Formula	Case	Theory	Remark	Solution energy (taking up bixbyite Gd2O3 and giving off monoclinic HfO2) [eV per Gd]	Change on doping in the vacuum-level step (face near the dopants minus far face) [eV]
freestanding HfO₂ membrane with (111) faces and 6 cation layers, derived from the monoclinic P21/c polymorph	clean surfaces, 2 Gd substituting for Hf and 1 O vacancy per 49 Å² cell, dopants in the surface cation layer	r2SCAN on r2SCAN+rVV10 geometries	not checked against measurements	-0.407	-0.32